Formula	Space group	Method	Result	observed
1T-Nb$_2$CS$_2$	-	DFT (r2SCAN)	calculated density 5.24 g cm⁻³; total DOS at the Fermi energy 0.29 per eV per atom	-
Rb2ZrTe3	Cmc21	r2SCAN+rVV10	calculated density 4.34 g cm⁻³; cohesive energy 3.73 eV per atom	-
bismuth niobium sulfide (BiNbS$_2$)	P6$_3$/mmc, hexagonal	DFT-PBEsol	calculated density 7.18 g cm⁻³; total DOS at the Fermi energy 0.21 per eV per atom	-
β-AgI	-	r2SCAN+rVV10	calculated density 5.61 g cm⁻³; cohesive energy 2.54 eV per atom	density = 5.67 g/cm³ (β, wurtzite); AgI (phase not stated): cohesive energy = 109 kcal/mol, or 2.36 eV per atom (four-coordinate structure)